Calculated properties

Crystal  Symmetry  Functional  CIE 1976 lightness  CIE 1976 a* coordinate  Color parameter b*  CIELAB chroma C*
Ag9Au2Zn  P4/mmm  r2SCAN  95  1  8  8